Formula	Symmetry	System	Theory	Remark	Result
LaCr4Al8	I4/mmm	(100) surface, ending in Al over Al and 4 Cr	DFT-r2SCAN	-	work function 4.52 eV
Cu<sub>3</sub>VTeS<sub>3</sub>(0001)	R3m	terminated by 3 Cu, with 3 S beneath and, on the other side, V-terminated, with Te beneath	DFT-r2SCAN	-	mean surface energy 0.59 J/m²; empty surface states below conduction bottom 0.92 eV; mean tensile surface stress averaged over directions 0.2 N/m
polonium dioxide (PoO<sub>2</sub>)	Fm-3m	Y incorporated on the Po sublattice (Y<sub>Po</sub>), at the allowed chemical potentials that minimize its formation energy	r²SCAN with HSE06 band edges	further charges may be stable	formation energy with Fermi level in mid gap 0.28 eV
epsilon-Cu3Sb	Pmmn	(010) surface, ending in 2 Cu over CuSb	DFT-r2SCAN	-	work function 4.76 eV